With DD-PBE0 on HSE06 geometries, we obtain for Fe$_\text{i}$ in Si (charge +1, spin 3/2, about C3v symmetry, nucleus: Si with 4 Si at 2.33 to 2.35 Å, 4.8 Å from the atom with the most spin) (remark: the isotropic part lacks core polarization) a ²⁹Si isotropic hyperfine coupling constant of -4.86 MHz and an anisotropic ²⁹Si hyperfine constant b (A∥ = a + 2b) of -1.78 MHz.
Calculations on Mn$_\text{Si}$ in beta-Si$_3$N$_4$ (charge -2, spin 5/2, about Cs symmetry, nucleus: Si with 4 N at 1.64 to 1.75 Å, 3.1 Å from the atom with the most spin) with DD-PBE0 on HSE06 geometries (remark: the isotropic part lacks core polarization) yield a ²⁹Si isotropic hyperfine coupling constant of -2.60 MHz and an anisotropic ²⁹Si hyperfine constant b (A∥ = a + 2b) of -0.45 MHz.
With DD-PBE0 on HSE06 geometries, we obtain for Fe$_\text{Si}$ in 4H-SiC (space group P6$_3$mc) (4H polytype, charge 0, spin 2, on the hexagonal site of Si, about Cs symmetry, nucleus: Si with 4 C at 1.86 to 1.89 Å, 3.09 Å from the atom with the most spin, the higher in isotropic coupling's size of 2 such) (remark: the isotropic part lacks core polarization) a ²⁹Si isotropic hyperfine coupling constant of -6.56 MHz and an anisotropic ²⁹Si hyperfine constant b (A∥ = a + 2b) of -0.84 MHz.
With HSE06, we obtain for the (C$_\text{Si}$–B$_\text{Si}$) defect complex in alpha-quartz SiO$_2$ (space group P3$_2$21) (charge 0, spin 1/2, about C1 symmetry, nucleus: Si with 4 O at 1.60 to 1.66 Å, 1.66 Å from the atom with the most spin) (remark: the isotropic part lacks core polarization) a ²⁹Si isotropic hyperfine coupling constant of 39.6 MHz and an anisotropic ²⁹Si hyperfine constant b (A∥ = a + 2b) of 0.90 MHz.